DFT results

We ran r2SCAN+rVV10//rev-vdW-DF2 on Mo(CH2CHCCH2) adsorbed on Mo(110) (remark: the same calculation in rev-vdW-DF2 missed its lab check; a bond is so stretched that an adsorbate may be little more than its pieces; some starts fell apart, so it may be short-lived) and found that its formation energy (against Mo(s), CH4(g) and H2(g)) is 3.83 eV. We ran HISS on an interstitial N2 molecule in amorphous InGaZnO4 of low density (5.53 g/cm³) (at a site beside a void where it rests at charge 0 as an N2 molecule, with N bonded to no metal, and N bonded to no metal, Fermi level at the conduction band minimum, against N2 gas) (remark: a learned potential made the glass; not checked against measurements; without dispersion; one site in one model) and found that its formation energy (charge 0) is 0.64 eV. When atomic O adsorbed on Si-terminated ZrSi2(021) (axes c < a < b) is calculated with RPBE//rev-vdW-DF2 (remark: the same calculation in rev-vdW-DF2 missed its lab check), the formation energy (against H2O(g) and H2(g)) is -1.07 eV. When CHOH adsorbed on Ru(10-11) is calculated with rev-vdW-DF2 (remark: this method missed its lab check; some starts fell apart, so it may be short-lived), the formation energy (against CH4(g), H2O(g) and H2(g)) is 0.90 eV.